Simulation summary

Q: What does HSE06+D3(BJ) give for InSb₃SeTe₅ (R3m)?
A: The density of electronic states g(E) within roughly 0.4 eV on either side of the Fermi level is 0.070 states/eV per atom.

Task: estimate the WC result for AuBaO₂ (C2/m).
Answer: density of electronic states g(E) within roughly 0.4 eV on either side of the Fermi level 1.035 states/eV per atom

Task: estimate the PBEsol result for neutral antisite Sn on the Ca sublattice (site 1 of 2) in BiSnCa₂O₆ (R3) (30 atoms/cell) (remark: doubtful: the average over energy may be far from the value at the Fermi level itself, and can even change the other way).
Answer: density of electronic states g(E) within roughly 0.4 eV on either side of the Fermi level 0.090 states/eV per atom

Task: estimate the r2SCAN result for a neutral vacant Ru site in Ru₂O₅ (C2/m) (28 atoms/cell).
Answer: density of electronic states g(E) within roughly 0.4 eV on either side of the Fermi level 0.512 states/eV per atom

Q: What does SG4 give for Zn substituting for Al in Hf4NiAl (I422) (1 in 4)?
A: The density of electronic states g(E) within roughly 0.4 eV on either side of the Fermi level is 1.141 states/eV per atom.

Task: estimate the HSE06 result for a Pb-for-In substitution in InAu₆ (P4/mmm) (1/4 substitution).
Answer: density of electronic states g(E) within roughly 0.4 eV on either side of the Fermi level 0.274 states/eV per atom

Q: What does r²SCAN+SOC give for Sc substituting for Ta (14-fold site) in Zr2Ta3Ge4 (P21/c) (1 in 12)?
A: The density of electronic states g(E) within roughly 0.4 eV on either side of the Fermi level is 0.295 states/eV per atom.

Q: What does HSE06 give for Bi substituting for Te (site 8 of 8) in W2TiMoTe8 (P3m1) (1 in 24)?
A: The density of electronic states g(E) within roughly 0.4 eV on either side of the Fermi level is 0.222 states/eV per atom.

Q: What does HSE06 give for Ga4Se3S2 (C2/m)?
A: The density of electronic states g(E) within roughly 0.4 eV on either side of the Fermi level is 0.169 states/eV per atom.

Q: What does PBEsol give for RuLaNAs (P4/nmm)?
A: The density of electronic states g(E) within roughly 0.4 eV on either side of the Fermi level is 0.443 states/eV per atom.

Q: What does r2SCAN give for Ag₄CuPt (C2/m)?
A: The density of electronic states g(E) within roughly 0.4 eV on either side of the Fermi level is 0.307 states/eV per atom and the E_mix (ref. PtCu₅ and PtAg₅, both C2/m) is 66.44 meV/atom.

Q: What does PBEsol give for NiNbZrP (P2₁/m)?
A: The density of electronic states g(E) within roughly 0.4 eV on either side of the Fermi level is 0.737 states/eV per atom.

Q: What does HSE12s give for YScTi2V2Ir4 (C222)?
A: The density of electronic states g(E) within roughly 0.4 eV on either side of the Fermi level is 0.557 states/eV per atom.

Q: What does HISS give for Li substituting for Ni in HfNi2Si2 (I4/mmm) (1 in 10)?
A: The density of electronic states g(E) within roughly 0.4 eV on either side of the Fermi level is 0.297 states/eV per atom.

Q: What does HISS give for an In-for-Ga substitution in GaPt₅Mg (P4/mmm) (1/4 substitution)?
A: The density of electronic states g(E) within roughly 0.4 eV on either side of the Fermi level is 0.521 states/eV per atom.

Q: What does optB86b-vdW give for L12 Pt₃Ti (Pm3̄m)?
A: The density of electronic states g(E) within roughly 0.4 eV on either side of the Fermi level is 0.821 states/eV per atom.